Calculated properties

Task: estimate the RPBE//rev-vdW-DF2 result for the elementary step SiCl₃CH₃* → SiCl₂CH₃* + Cl* on the Si-terminated (011) surface of PtSi (axes b < a < c).
Answer: energy of the transition state relative to the gas-phase reactant 1.06 eV

Task: estimate the LAK on r2SCAN geometries result for an O atom (bonded to 2 In and 1 Ga; to 2 In, 1 Ga and 1 Zn without the defect; 2.41 Å from the defect) at an O vacancy (charge +2; the missing O was bonded to 1 In, 2 Ga and 1 Zn; nearest metals Ga at 2.1 Å, Ga at 2.2 Å, In at 2.7 Å, Ga at 3.0 Å and Zn at 3.1 Å) in amorphous In-Ga-Zn-O (In:Ga:Zn = 2:1:1) (remark: such values missed their lab check; a learned potential made the glass; includes a lasting rearrangement of the glass).
Answer: quadrupole coupling C_Q of ¹⁷O 4.83 MHz

Task: estimate the LAK with a full core hole on r2SCAN geometries result for an O atom (neighbours Ga at 1.89 Å (which has 5 O), In at 2.08 Å (6 O), In at 2.20 Å (6 O)) in amorphous InGaZnO4 of low density (5.53 g/cm³) (defect-free, quenched sample 1, 1 eV broadening, energy scale calibrated to ZnO's measured peak) (remark: not checked against measurements; a learned potential made the glass).
Answer: peak cross-section of the O K-edge absorption (1st of 5 peaks) 0.90 Mb, peak cross-section of the O K-edge absorption (2nd of 5 peaks) 0.90 Mb, peak cross-section of the O K-edge absorption (3rd of 5 peaks) 0.49 Mb, peak cross-section of the O K-edge absorption (4th of 5 peaks) 0.51 Mb and peak cross-section of the O K-edge absorption (5th of 5 peaks) 0.45 Mb

Q: What does ωB97M-V//r2SCAN+rVV10 give for the reaction (O)2HfCl2* + H2O → (O)2HfCl(OH)* + HCl (co-reactant's ligand exchange; following O-H* + HfCl4 → O-HfCl3* + HCl and then O-H* + O-HfCl3* → (O)2HfCl2* + HCl; the grafted Hf is bonded to two O of the surface) on hydroxylated monoclinic HfO2(-111), with 2.3 terminal OH and 2.3 bridging OH per nm² (1.31 nm² cell) (remark: not checked against measurements; the reference surface relaxed to a lower form)?
A: The adsorption energy before reaction (negative if bound) is -1.55 eV, the reaction energy (from the separated reactants to the separated products) is 0.42 eV, the reaction energy (from the separated reactants to the separated products, at the best site found) is 0.38 eV, the reaction energy (from the separated reactants to the adsorbed products, before desorption) is 0.32 eV and the desorption energy of the gaseous product is 0.10 eV.